DFT results

PtPd₂Ni₃Si₃ (010) (Amm2), 15.9-Å-thick slab; GGA-PBE; surface formation energy: 1.65 J/m^2
ZrSiC₂ (112̄0) (P3m1), 8.2-Å-thick slab; GGA-PBEsol (remark: doubtful: the cells may differ in a second way, such as a distortion that only some of them made, so their differences needn't come from the stated change); surface formation energy: 1.30 J/m^2
rock-salt lead sulfide (110), 16.7-Å-thick slab; GGA-PBEsol; surface formation energy: 0.44 J/m^2
Fe₃Co (010) (Immm), 7.9-Å-thick slab; EAM (force field); surface formation energy: 1.61 J/m^2
tungsten (110), 20.1-Å-thick slab; vdW-DF-cx (remark: doubtful: it includes the strain energy of another functional's geometry); surface formation energy: 3.78 J/m^2; vs measured: W (Im-3m): mean surface energy 2.9 J/m² (crystal-vapour)
cesium lead bromide (100) (I4/mcm), 4.2-Å-thick slab; GGA-PBE; surface formation energy: 0.17 J/m^2
In₂PAs (112̄0) (R3̄m), 7.8-Å-thick slab; GGA-PBEsol; surface formation energy: 0.66 J/m^2
MAX-phase Ta₂GaC (101̄0), 5.4-Å-thick slab; PET-OMat-S (machine-learned potential); surface formation energy: 2.48 J/m^2
BaMg₂P₂ (112̄0) (P3̄m1), 13.2-Å-thick slab; r2SCAN meta-GGA (remark: doubtful: it includes the strain energy of another functional's geometry); surface formation energy: 0.81 J/m^2
Ti₄Al₂CN (101̄0) (P3̄m1), 7.9-Å-thick slab; GGA-PBE; surface formation energy: 2.50 J/m^2
Cu2Sb-type diiron arsenide (100), 9.2-Å-thick slab; r2SCAN meta-GGA (remark: doubtful: it includes the strain energy of another functional's geometry); surface formation energy: 1.22 J/m^2
ScTlS₂ (112̄0) (P6₃/mmc), 9.3-Å-thick slab; r2SCAN meta-GGA; surface formation energy: 0.63 J/m^2
MnCoP (010) (Pnma), 5.1-Å-thick slab; MACE-MPA-0 (machine-learned potential); surface formation energy: 1.94 J/m^2
BaCO3 (R3m), (11-20) surface, 5.4 Å film; PET-MAD-S 1.6 (machine-learned potential); surface formation energy: 0.56 J/m^2
SeS (P4/mmm), (001) surface, 11.0 Å film; r2SCAN meta-GGA (remark: doubtful: it includes the strain energy of another functional's geometry); surface formation energy: 0.09 J/m^2
hafnium germanate (100) (Cmmm), 6.6-Å-thick slab; r2SCAN meta-GGA; surface formation energy: 0.89 J/m^2
Th₂Al (101) (I4/mcm), 9.0-Å-thick slab; GGA-PBEsol; surface formation energy: 1.40 J/m^2
Ga2Al3P3As2 (Cm), (010) surface, 5.9 Å film; GGA-PBEsol; surface formation energy: 0.92 J/m^2
YAlSi (Cmcm), (100) surface, 8.0 Å film; GGA-PBEsol; surface formation energy: 1.43 J/m^2
TiS (P-6m2), (11-20) surface, 11.4 Å film; optB88-vdW (remark: doubtful: it includes the strain energy of another functional's geometry); surface formation energy: 1.87 J/m^2
Co₂CuAl (001) (C2/c), 4.1-Å-thick slab; r2SCAN meta-GGA (remark: doubtful: it includes the strain energy of another functional's geometry); surface formation energy: 1.63 J/m^2
MgZn₃S₃Se (112̄0) (R3m), 7.9-Å-thick slab; PET-OMAD-S (machine-learned potential); surface formation energy: 0.45 J/m^2
VWCo₂Si₂ (010) (Pmc2₁), 6.8-Å-thick slab; GGA-PBEsol; surface formation energy: 3.18 J/m^2
Cr (Im-3m), (110) surface, 8.0 Å film; MACE-MPA-0 (machine-learned potential); surface formation energy: 3.07 J/m^2; vs measured: Cr (bcc, Im-3m): mean surface energy 2.32 J/m² (best value, extrapolated to 0 K)
PtNiGe2 (Pmn21), (100) surface, 3.6 Å film; PET-OMat-S (machine-learned potential); surface formation energy: 0.81 J/m^2
ZrTaC₂ (110) (P4/mmm), 9.2-Å-thick slab; PET-OMat-S (machine-learned potential); surface formation energy: 1.33 J/m^2
cubic niobium carbide (001), 13.3-Å-thick slab; MEAM (force field); surface formation energy: 2.46 J/m^2; vs measured: NbC (Fm-3m): mean surface energy 2.35 J/m²
Ga₂AlSb₃ (112̄0) (P3m1), 6.5-Å-thick slab; PBEsol+D3(BJ) (remark: doubtful: it includes the strain energy of another functional's geometry); surface formation energy: 0.87 J/m^2
MnP-type NiSi (Pnma), (001) surface, 8.3 Å film; RPBE (remark: doubtful: it includes the strain energy of another functional's geometry); surface formation energy: 1.88 J/m^2
HfSnO₄ (100) (Cmmm), 6.7-Å-thick slab; rSCAN (remark: doubtful: it includes the strain energy of another functional's geometry); surface formation energy: 1.07 J/m^2
phenacite-type germanium nitride (0001), 4.7-Å-thick slab; PET-MAD-S 1.6+D3(BJ) (machine-learned potential); surface formation energy: 2.49 J/m^2
NaTh₃ (111) (Pm3̄m), 5.7-Å-thick slab; GGA-PBEsol; surface formation energy: 0.91 J/m^2